Al5 As6 Ga1 [Pmm2] by LDA (remark: doubtful: it includes the strain energy of another functional's geometry) => formation energy per atom -0.43 eV per atom
H-phase Ti₂AlN, V_{Ti}× defect, 32-atom supercell, referenced to the pure elements by SevenNet-l3i5 (machine-learned potential) => formation enthalpy 2.92 eV
AgBiAsI [R3m], (11-20) surface, 12.5 Å film by PBE (remark: doubtful: the cells may differ in a second way, such as a distortion that only some of them made, so their differences needn't come from the stated change) => surface energy 0.05 J/m²
Sc2Co [I4/mcm], (101) surface, 6.3 Å film by SevenNet-l3i5 (machine-learned potential) => surface energy 0.84 J/m²
Ca1 F2, (010)-oriented film, ~7 Å thick by PBEsol => conduction band minimum below the vacuum level 1.24 eV
ordered Ge₀.₅Si₂.₅N₄ [Pm], V_{N}× defect (site 1 of 8), 28 atoms per supercell by PBE (remark: doubtful) => total spin moment ms of the cell 1 μ_B
As2 Ga7 P2 Sb3 [P1] by PBE => density 5.004 g cm⁻³, mean nearest-neighbour distance 2.476 angstrom, unit cell dimension a 7.179 angstrom, lattice constant b 7.187 angstrom, c 7.192 angstrom, mean interatomic distance between arsenic and its 4 nearest neighbouring atoms 2.504 angstrom
Co1 Ni1 Si4 [P4/mmm] by PBEsol => unit cell dimension a 3.780 angstrom, c 5.312 angstrom, density 5.032 g cm⁻³, mean nearest-neighbour distance 2.302 angstrom, mean interatomic distance between nickel and its 8 nearest neighbouring atoms 2.322 angstrom